a free-standing (001) film of 6 cation layers cut from antipolar orthorhombic (Pbca) Hf0.5Zr0.5O2, indexed on a 10.0 × 5.2 × 5.1 Å cell, Hf and Zr in alternate planes, bare, doped with 1 Sr for Hf and 1 O vacancy per 53 Å² cell, dopants in the second cation layer | r2SCAN+rVV10 (remark: not checked against measurements; includes a lasting rearrangement of the host) | solution energy with chemical potentials set by B1 SrO and m-HfO2 -0.144 eV per Sr | Δ(E_vac,near − E_vac,far) on doping (faces near to and far from the dopants) 2.04 eV
antipolar Pbca ZrO2 (001) slab in vacuum (6 cation layers), orientation referred to a 10.1 Å × 5.3 Å × 5.1 Å cell, uncovered faces, each 53 Å² cell containing 1 Sr in place of central-layer Zr plus 1 O vacancy | PBEsol on r2SCAN+rVV10 geometries (remark: not checked against measurements; the doped film is only metastable; includes a rearrangement of a face) | solution energy with chemical potentials set by B1 SrO and m-ZrO2 0.599 eV per Sr | unsigned change in vacuum-level step relative to the undoped film 0.28 eV